Computed values

Formula & Symmetry & Theory & Computed band gap [eV] \\
\hline
NiNaF5 & P212121 & hybrid DFT (HSE06) & 3.40 \\
Nb4Ti3Pb4Ba4O24 & Cm & hybrid DFT (HSE06) & 3.74 \\